{"compound": "ScPt₅Si", "space_group": "P4/mmm", "method": "PBEsol+SOC", "plasma energy [eV]": 4.0, "root mean square Fermi speed [×10⁶ m/s]": 0.47, "states of both spins at Fermi level [per eV per atom]": 0.42, "electron phonon coupling lambda": 0.19, "transport electron phonon coupling": 0.20, "phonon energy below which half of the transport coupling lies [meV]": 13}
{"compound": "FeSn₂", "space_group": "I4/mcm", "method": "PBEsol", "plasma energy (carriers by spin, each) [eV]": 1.5, "states at Fermi level (carriers by spin, each) [per eV per atom]": 0.12, "electron phonon coupling lambda (carriers by spin, each)": 0.18, "transport electron phonon coupling (carriers by spin, each)": 0.14}
{"compound": "Y₄Sb₃Te", "space_group": "Pmmm", "method": "PBEsol+SOC", "plasma energy [eV]": 3.6, "root mean square Fermi speed [×10⁶ m/s]": 0.73, "states of both spins at Fermi level [per eV per atom]": 0.26, "electron phonon coupling lambda": 0.19, "transport electron phonon coupling": 0.23, "phonon energy below which half of the transport coupling lies [meV]": 17}
{"compound": "TbRu2Si2", "space_group": "I4/mmm", "method": "r2SCAN", "plasma energy [eV]": 4.8, "root mean square Fermi speed [×10⁶ m/s]": 0.59, "states of both spins at Fermi level [per eV per atom]": 0.41, "electron phonon coupling lambda": 0.29, "transport electron phonon coupling": 0.31, "phonon energy below which half of the transport coupling lies [meV]": 16}